Simulation summary

crystal & symmetry & system & method & remark & result \\
\hline
β-Ga2O3 & C2/m & Hg on Ga's site, charge -1, on the Ga site with 6 O at 1.94 to 2.07 Å, atom: O with 2 Ga at 1.80 Å and 1 Hg at 2.19 Å, 2.2 Å from the defect & PBEsol ΔSCF on r2SCAN geometries & such values missed their lab check & O 1s BE shift referenced to the same crystallographic site in the pristine host -0.96 eV; O 1s XPS chemical shift vs. the mean of all oxygen sites in the defect-free crystal -0.85 eV \\
thermal ALD of CuAl on Al/Cu-terminated η2-CuAl(001) (axes b < c < a) from Cu(P(CH3)3)Cp, then Al(CH3)3 & - & doses: 10 Pa for 2 s then 100 Pa for 10 s, with 5 s purges & a mean-field microkinetic model on RPBE//rev-vdW-DF2 (worse than guessing on published processes) & this model missed its lab check; the precursor already loosens a ligand as it lands; the model has no sink for the precursor's carbon, so any that stays limits growth; saturation is unsure, as dense layers rebuild the surface; no growth of CuAl; that may be false, as this functional puts deposition too far uphill & net Al GPC at 100 °C 0.00 atoms/nm²; net Cu GPC at 100 °C 0.00 atoms/nm² \\
α-alumina & - & Ca_Al-Ge_Al pair, charge +2, spin 1, about C1 symmetry, nucleus: O with 3 Al at 1.86 to 1.94 Å, 1 O at 2.13 Å and 1 Ca at 2.15 Å, 5.82 Å from the atom with the most spin & HSE06 & - & smallest-magnitude principal value of the ¹⁷O hyperfine tensor 2.42 MHz; ¹⁷O principal hyperfine coupling constant (middle by magnitude) 2.59 MHz; ¹⁷O principal hyperfine coupling constant (largest in magnitude) -107 MHz; core-polarisation term of the isotropic ¹⁷O HFCC 30.3 MHz \\
gaseous Te(NH2)(NEtMe) & - & name: amido(ethylmethylamido)tellurium & G0W0@ωB97X-D3(BJ)//ωB97X-D3(BJ) & - & binding energy of occupied level 1 counted down from the HOMO, degenerate levels counted once 7.9 eV \\
Ti(CH3)Cl3(ads) → Ti(CH2)Cl3(ads) + H(ads) on Al-terminated Al3Ti(110), CH3-precovered at 7.1 nm⁻² & - & 1.4 nm² surface supercell & RPBE//rev-vdW-DF2 & the layer has a lower arrangement that the search missed; the layer rearranges into a higher form than its reference, and a lower one may exist; the search may have missed a lower arrangement of the layer; the layer is metastable; a lower path may have been missed & TS energy vs. gas-phase reactant 3.59 eV \\
bilayer of GaSe-type GaInS2 (S-In-Ga-S from the bottom) on GaSe-type GaInS2 (S-Ga-In-S from the bottom) in AbbA CbbC stacking & - & stacking sequence read from the bottom up, capital letters denote anions & HSE06 on r2SCAN+rVV10 geometries & not checked against measurements & E_VBM − E_vac (top-side vacuum, k at 0.21 of Γ→K) -6.407 eV; VBM weight on layer 1 from the bottom 50 %; VBM weight on layer 2 from the bottom 50 %; energy of the conduction band bottom at the zone centre with the top-side vacuum level set to zero -3.928 eV; proportion of the conduction-band-edge state localised in layer 1 from the bottom 50 %; proportion of the conduction-band-edge state localised in layer 2 from the bottom 50 % \\
monoclinic hafnium oxide & - & S_O-Sc_Hf pair, charge +3, on the O site with 3 Hf at 2.04 to 2.14 Å, atom: O with 1 S at 1.64 Å, 2 Hf at 2.15 to 2.32 Å and 1 Sc at 2.39 Å, 1.6 Å from the defect & r2SCAN ΔSCF & such values missed their lab check & O 1s BE shift referenced to the same crystallographic site in the pristine host 2.52 eV; O 1s XPS chemical shift vs. the mean of all oxygen sites in the defect-free crystal 2.27 eV; initial-state contribution to the O 1s core-level shift relative to the same site in the perfect crystal 2.52 eV; final-state term of the O 1s CLS (referenced to the equivalent site in the defect-free bulk) 0.00 eV \\
(CH3)2NNH2* → CH3N(CH2)NH2* + H* on Mo(110) precovered with 8.0 Cl/nm² & - & 1.12 nm² surface supercell & harmonic transition-state theory on rev-vdW-DF2 & this method missed its lab check on clean surfaces' barriers; the layer rearranges into a higher form than its reference, and a lower one may exist; the barrier may be too high, as the path starts above the reactants' lowest state; may be too fast, as any rise to the separated fragments isn't counted & log10(k_f/s⁻¹) at 200 °C 2.0; log10(k_f/s⁻¹) at 300 °C 3.6; log10(k_f/s⁻¹) at 400 °C 4.8 \\
single Au impurity in OSG (SiCOH) with a CH3/Si ratio of 1 & - & Fermi energy at midgap & PBEsol on r2SCAN geometries & not checked against measurements; the glass is a bond-switching model & equilibrium charge state 0.00 e \\
the gas-phase ion-pair formation e⁻ + CrO2(NMe2)2 → CrO(NMe2)2⁺ + O⁻ + e⁻ & - & - & PBE0-D3(BJ)//ωB97X-D3(BJ) & not checked against measurements; the double hybrid and the other functionals disagree & E_th (thermochemical, 0 K) 10.23 eV \\
bare Cu(100) & - & ordered monolayer of the thiol C11H22S (R-SH → RS* + ½ H2, R = undec-10-enyl), 5.26 molecules per nm², 2 per cell & rev-vdW-DF2 & without the metal adatoms that real thiolates bind & number of gauche defects in the tails 0 per cell; average number of bonds to the surface 4 per molecule; mean bonding distance between sulfur in the molecule and copper in the surface 2.38 Å \\
a 6-atom Al cluster on bare TaC(100) & - & unreacted with the surface & PBEsol & the same calculation in r2SCAN+rVV10 missed its lab check & flat-lying to heaped or upright conversion energy 0.16 eV \\
aqueous oxidation of the Ge-H bond of GeH2(SiH3)-H (a SiGe cluster model) by H2O2 with HF & - & 3 additional explicit water molecules, 1 M preassociated etchant, single-step oxidation & ωB97M-V/SMD//B3LYP-D4 & this method missed its lab check; B3LYP-D4 and ωB97M-V disagree, so the saddle may be misplaced; probably too high, as this functional overestimates saddles with a long O-O bond; ωB97M-V's barriers for Ge and SiGe are far above those from measured etch rates & gas-phase ΔE_el part of the activation Gibbs energy at 25 °C 125.1 kJ mol⁻¹; continuum solvation contribution to the Gibbs energy of activation at 25 °C -7.4 kJ mol⁻¹; contribution of the zero-point energy change to the free energy of activation at 25 °C -10.1 kJ mol⁻¹; thermal enthalpy contribution to the Gibbs free energy of activation at 25 °C 2.0 kJ mol⁻¹; activation entropy term −TΔS‡ at 25 °C 43.1 kJ mol⁻¹ \\
magnesium oxide (MgO) & - & Li_Mg-H_i pair, charge -1, spin 1/2, about C3v symmetry, nucleus: O with 6 Mg at 2.07 to 2.14 Å and 1 H at 2.28 Å, 2.28 Å from the atom with the most spin & HSE06 & this charge is never the stable one & smallest-magnitude principal value of the ¹⁷O hyperfine tensor -21.8 MHz; ¹⁷O principal hyperfine coupling constant (middle by magnitude) -21.8 MHz; ¹⁷O principal hyperfine coupling constant (largest in magnitude) -40.1 MHz; core-polarisation term of the isotropic ¹⁷O HFCC 4.41 MHz \\
F-decorated V_N near the interface between Si3N4 and the polar Al0.25Ga0.75N surfaces & - & Al0.25Ga0.75N side of interface 1 with Si3N4 (Al0.25Ga0.75N(0001), metal polarity), distance 1.4 Å & HSE06 & one site in one model; not checked against measurements & F binding energy (positive if bound) relative to interstitial F 6.0 Å into Al0.25Ga0.75N, Fermi level at the Al0.25Ga0.75N VBM 6.17 eV; fluorine binding energy (> 0 if bound) relative to the interstitial 6.0 Å within Al0.25Ga0.75N, E_F at mid-gap of Al0.25Ga0.75N 3.74 eV; F trapping energy relative to the F interstitial 6.0 Å into Al0.25Ga0.75N (positive = bound), E_F = E_C of Al0.25Ga0.75N 1.15 eV \\
gas-phase dissociative ionization e⁻ + BCl2(iPr-amd) → BCl(iPr-amd) + Cl⁺ + 2 e⁻ & - & iPr-amd: N,N'-diisopropylacetamidinato & ωB97M-V//ωB97X-D3(BJ) & not checked against measurements & E_th (thermochemical, 0 K) 17.51 eV \\